Q: What does transition-state theory on HSE06-D3(BJ)//r2SCAN+rVV10 give for the reaction [C2H2N3]* + Mo(CO)6 → [C2H2N3]Mo(CO)5* + CO at a full inhibitor layer of 1,2,4-triazole (bound by triazole + OH* → C2H2N3* + H2O; 3.4 per nm²) on amorphous SiO₂ with 4.1 OH per 100 Å² of surface (1.45 nm² cell, gas at 10 Pa) (remark: not checked against measurements; an unconfirmed saddle; one patch of a glass that a learned potential made; the slab has a lower form; with estimated vibrations)?
A: The log10(net TOF / s⁻¹) at 150 °C, without competing reactions is -10.3, the log10(net TOF / s⁻¹) at 250 °C, without competing reactions is -8.3 and the log10(net TOF / s⁻¹) at 350 °C, without competing reactions is -6.9.

Q: What does transition-state theory on rev-vdW-DF2//r2SCAN+rVV10 give for the reaction H2 → H* + H* on TiN(111) capped by 1 ML O in the next-layer N positions, with one in three O bearing H (0.93 nm² cell, gas at 10 Pa) (remark: r2SCAN+rVV10 missed its lab check on barriers; the product can fall back, so it assumes a further step that takes 1 s; with estimated vibrations)?
A: The log10(net TOF / s⁻¹) at 150 °C, without competing reactions is -28.4, the log10(net TOF / s⁻¹) at 250 °C, without competing reactions is -22.4, the log10(net TOF / s⁻¹) at 350 °C, without competing reactions is -20.0 and the log10(net TOF / s⁻¹) at 450 °C, without competing reactions is -18.7.

Task: estimate the transition-state theory on HSE06-D3(BJ)//r2SCAN+rVV10 result for the reaction [C4H9S]* + Hf(MeCp)2Me2 → Me* + [C4H9S]Hf(MeCp)2Me (Hf(MeCp)2Me2 = dimethylbis(methylcyclopentadienyl)hafnium) at a full inhibitor layer of butanethiol (bound by BuSH + OH* → C4H9S* + H2O; 3.3 per nm²), less one molecule per cell, on amorphous HfO₂ with 6.7 OH per 100 Å² of surface (1.19 nm² cell, gas at 10 Pa) (remark: not checked against measurements; one patch of a glass that a learned potential made; with estimated vibrations).
Answer: log10(net TOF / s⁻¹) at 150 °C, without competing reactions -16.1, log10(net TOF / s⁻¹) at 250 °C, without competing reactions -12.2 and log10(net TOF / s⁻¹) at 350 °C, without competing reactions -9.6

Task: estimate the transition-state theory on rev-vdW-DF2//r2SCAN+rVV10 result for the reaction O-H* + HfCl4 → O-HfCl3* + HCl at a full inhibitor layer of butylphosphonic acid (bound by BuPO3H2 + OH* → PC4H10O3* + H2O; 4.5 per nm²) on hydroxylated monoclinic ZrO2(-111), with 4.5 bridging OH per nm² (1.33 nm² cell, gas at 10 Pa) (remark: not checked against measurements; from a constrained structure, not a true saddle; the final products' energy is unknown; the reference layer relaxed to a lower form; with estimated vibrations).
Answer: log10(net TOF / s⁻¹) at 150 °C, without competing reactions -45.5, log10(net TOF / s⁻¹) at 250 °C, without competing reactions -36.9 and log10(net TOF / s⁻¹) at 350 °C, without competing reactions -31.0

Q: What does transition-state theory on optB88-vdW//r2SCAN+rVV10 give for the reaction AlMe2(OiPr) → AlMe(OiPr)* + Me* (AlMe2(OiPr) = isopropoxodimethylaluminium) at a full inhibitor layer of (dimethylamino)trimethylsilane (bound by SiMe3(NMe2) → SiC5H14N* + ½ H2; 1.9 per nm²) on bare Ru(0001) (1.57 nm² cell, gas at 10 Pa) (remark: not checked against measurements; from a constrained structure, not a true saddle; the inhibitors move aside, over an unknown barrier; the product can fall back, so it assumes a further step that takes 1 s; the top may be a constrained point on the way into the layer; with estimated vibrations)?
A: The log10(net TOF / s⁻¹) at 150 °C, without competing reactions is -1.9, the log10(net TOF / s⁻¹) at 250 °C, without competing reactions is -3.0 and the log10(net TOF / s⁻¹) at 350 °C, without competing reactions is -5.0.

Task: estimate the transition-state theory on rev-vdW-DF2//r2SCAN+rVV10 result for the reaction [CH3O3S]* + MoO2Cl2 → Cl* + [CH3O3S]MoO2Cl at a full inhibitor layer of methanesulfonic acid (bound by MeSO3H + NH2* → CH3SO3* + NH3; 3.4 per nm²) on amorphous Si3N4 with 4.3 NH2 and 4.3 NH per nm² (1.16 nm² cell, gas at 10 Pa) (remark: not checked against measurements; from a constrained structure, not a true saddle; its edge-sharing tetrahedra may be unusually reactive; one patch of a glass that a learned potential made; the slab has a lower form; with estimated vibrations).
Answer: log10(net TOF / s⁻¹) at 250 °C, without competing reactions -18.0, log10(net TOF / s⁻¹) at 400 °C, without competing reactions -14.2 and log10(net TOF / s⁻¹) at 550 °C, without competing reactions -11.7

Task: estimate the transition-state theory on optB88-vdW//r2SCAN+rVV10 result for the reaction [C6H4N3]* + HfCp(NMe2)3 → NMe2* + [C6H4N3]Hf(C5H5)(NMe2)2* (HfCp(NMe2)3 = (cyclopentadienyl)tris(dimethylamido)hafnium) at a full inhibitor layer of benzotriazole (bound by benzotriazole → C6H4N3* + ½ H2; 4.7 per nm²), less one molecule per cell, on clean Cu(111) (1.48 nm² cell, gas at 10 Pa) (remark: not checked against measurements; a higher saddle may lie on the way; a surface atom is drawn up, over an unknown barrier; from a constrained structure, not a true saddle; with estimated vibrations).
Answer: log10(net TOF / s⁻¹) at 150 °C, without competing reactions -16.9, log10(net TOF / s⁻¹) at 250 °C, without competing reactions -14.2 and log10(net TOF / s⁻¹) at 350 °C, without competing reactions -13.3

Task: estimate the transition-state theory on r2SCAN+rVV10 result for the reaction [C5H14NSi]* + Mo(NtBu)2(NMe2)2 → NMe2* + [C5H14NSi]Mo(NtBu)2(NMe2)* (Mo(NtBu)2(NMe2)2 = bis(tert-butylimido)bis(dimethylamido)molybdenum) at a full inhibitor layer of (dimethylamino)trimethylsilane (bound by SiMe3(NMe2) → SiC5H14N* + ½ H2; 2.0 per nm²) on clean W(110) (1.48 nm² cell, gas at 10 Pa) (remark: not checked against measurements; the product can fall back, so it assumes a further step that takes 1 s; with estimated vibrations).
Answer: log10(net TOF / s⁻¹) at 150 °C, without competing reactions -23.7, log10(net TOF / s⁻¹) at 250 °C, without competing reactions -20.6 and log10(net TOF / s⁻¹) at 350 °C, without competing reactions -19.8

Q: What does transition-state theory on rev-vdW-DF2//r2SCAN+rVV10 give for the reaction Ru(tmm)(CO)3 → C7H5O3Ru* + H* (by C-H scission; Ru(tmm)(CO)3 = tricarbonyl(trimethylenemethane)ruthenium) at a full inhibitor layer of butylphosphonic acid (bound by BuPO3H2 → PC4H10O3* + ½ H2; 5.9 per nm²), less one molecule per cell, on clean Mo(110) (1.54 nm² cell, gas at 10 Pa) (remark: not checked against measurements; from a constrained structure, not a true saddle; the final products' energy is unknown; the inhibitors move aside, over an unknown barrier; the reference layer relaxed to a lower form; with estimated vibrations)?
A: The log10(net TOF / s⁻¹) at 150 °C, without competing reactions is -67.2, the log10(net TOF / s⁻¹) at 250 °C, without competing reactions is -54.9 and the log10(net TOF / s⁻¹) at 350 °C, without competing reactions is -46.6.

Task: estimate the transition-state theory on optB88-vdW//r2SCAN+rVV10 result for the reaction Ru(tmm)(CO)3 → Ru(tmm)(CO)2* + CO* (Ru(tmm)(CO)3 = tricarbonyl(trimethylenemethane)ruthenium) at a full inhibitor layer of acetylacetone (enol) (bound by Hacac → C5H7O2* + H*; 2.6 per nm²), less one molecule per cell, on clean C54-TiSi₂(001) surface (1.57 nm² cell, gas at 10 Pa) (remark: not checked against measurements; from a constrained structure, not a true saddle; other bonds change too; the inhibitors move aside, over an unknown barrier; the product can fall back, so it assumes a further step that takes 1 s; the slab has a lower form; with estimated vibrations).
Answer: log10(net TOF / s⁻¹) at 150 °C, without competing reactions 4.2, log10(net TOF / s⁻¹) at 250 °C, without competing reactions 3.8 and log10(net TOF / s⁻¹) at 350 °C, without competing reactions 1.2

Task: estimate the transition-state theory on HSE06-D3(BJ)//r2SCAN+rVV10 result for the reaction MoO2Br2 → MoO2Br* + Br* at a full inhibitor layer of acetylacetone (enol) (bound by Hacac + OH* → C5H7O2* + H2O; 3.6 per nm²), less one molecule per cell, on amorphous Al₂O₃ with 7.2 OH per 100 Å² of surface (1.11 nm² cell, gas at 10 Pa) (remark: not checked against measurements; a product has no bond to the surface, and might desorb; from a constrained structure, not a true saddle; one patch of a glass that a learned potential made; the product can fall back, so it assumes a further step that takes 1 s; the slab has a lower form; with estimated vibrations).
Answer: log10(net TOF / s⁻¹) at 250 °C, without competing reactions -1.1, log10(net TOF / s⁻¹) at 400 °C, without competing reactions -3.9 and log10(net TOF / s⁻¹) at 550 °C, without competing reactions -5.7